At the LDA+SOC level, an isolated sheet of monoclinic SnHfS2Te2 [P2/m] (1L nanosheet) (remark: doubtful) shows a work function of 5.61 eV.